Calculations on a neutral O vacancy (site 4 of 6) in Ta2NbVO10 (Amm2) (28-atom cell) with HSE06 yield an average outward movement of the atoms coordinating the defect site of 0.451 Å and a maximum host-atom displacement of 0.553 Å.
Calculations on a neutral Se-on-Al antisite in InAlSe2 (R3m) (28-atom cell) with GGA-PBEsol yield an average outward movement of the atoms coordinating the defect site of 0.098 Å and a maximum host-atom displacement of 0.168 Å.
With r²SCAN, we obtain for the neutral Co vacancy (VCo) (site 1 of 3) in NbCoAl (Amm2) (36 atoms per supercell) an average outward movement of the atoms coordinating the defect site of -0.009 Å and a maximum host-atom displacement of 0.132 Å.
Calculations on the neutral Ru vacancy (VRu) in Ru$_2$NiB$_2$ (P4/mbm) (40 atoms per supercell) with r²SCAN yield an average outward movement of the atoms coordinating the defect site of -0.034 Å and a maximum host-atom displacement of 0.198 Å.
With r²SCAN, we obtain for a neutral Pd vacancy in Pd3In (P63/mmc) (24-atom cell) an average outward movement of the atoms coordinating the defect site of -0.030 Å and a maximum host-atom displacement of 0.052 Å.
With r²SCAN, we obtain for neutral Ga on the Zn site (GaZn) in ZnGa$_2$O$_4$ (Imma) (28 atoms per supercell) an average outward movement of the atoms coordinating the defect site of -0.083 Å and a maximum host-atom displacement of 0.096 Å.
With r²SCAN, we obtain for a neutral Zn vacancy (site 1 of 2) in MgCdZn6Se8 (P-4m2) (32-atom cell) an average outward movement of the atoms coordinating the defect site of -0.074 Å and a maximum host-atom displacement of 0.148 Å.
With r²SCAN, we obtain for neutral Ga on the As site (GaAs) (next to 2 Al and 2 Ga) in GaAl$_5$P$_4$As$_2$ (Cm) (36 atoms per supercell) an average outward movement of the atoms coordinating the defect site of 0.035 Å and a maximum host-atom displacement of 0.138 Å.